Ca2PbHfO6 (P21/c)
functional: r2SCAN shifted to the HSE06 gap
n(0): 2.04
electronic contribution to the dielectric constant: 4.18
refractive index at 589 nm: 2.10
Δn (long-wavelength limit): 0.020
Δn(589 nm): 0.022
Abbe number Vd: 25

LaPS (Pnma, no. 62)
functional: r²SCAN
zz component of the La electric-field-gradient tensor in its principal axis system: -5.72 ×10²¹ V/m²
electric field gradient asymmetry η at the lanthanum nucleus: 0.66
abs(CQ) for La: 28.5 MHz
highest La NQR frequency: 5.83 MHz
zz component of the P electric-field-gradient tensor in its principal axis system: -13.6 ×10²¹ V/m²
electric field gradient asymmetry η at the phosphorus nucleus: 0.47